Simulation summary

A C atom (in C8H11O2Si; bonded to H and 2 C; one of 5 alike) of the adsorbed product of the step O-H* + SiPh(OMe)3 → O-SiPh(OMe)2* + MeOH on hydroxylated α-Al₂O₃(0001) surface with 15.3 bridging OH groups per nm² (θ = 0.73 nm⁻²) was studied in r²SCAN+rVV10 (remark: the product may have lower forms), where its length of the C–H bond equals 1.09 Å, its shortest C–C bond length equals 1.39 Å, its maximum C–C bond length equals 1.40 Å and its height above the topmost non-hydrogen atom of the adsorbate-free surface equals 2.9 Å.